Computed values

the NiRh2 (001) surface (space group Pmmn) (d_slab = 15.5 Å) was studied in PBEsol+DMFT, where its largest screened d-shell local moment in the paramagnetic phase equals 0.302 Bohr magnetons, its largest instantaneous d-shell magnetic moment equals 1.351 Bohr magnetons and its quasiparticle mass renormalization equals 1.557.